crystal  symmetry  case  method  result
Mg1 Ni1 Sn2  Cmmm  -  DFT-PBEsol  average DOS within approximately ±0.2 eV of the Fermi level 0.333 states/eV per atom; ⟨vF⟩ 7.156 10⁵ m/s; Voigt–Reuss–Hill shear modulus 37.16 GPa; VRH Young's modulus 94.87 GPa; polycrystalline Poisson's ratio ν (Hill average) 0.276; vL (polycrystal) 4.339 km/s
Zr3Ti3GeSi2  P-62m  (10-10) surface, 6.1 Å film  DFT-PBEsol  average DOS within approximately ±0.2 eV of the Fermi level 1.539 states/eV per atom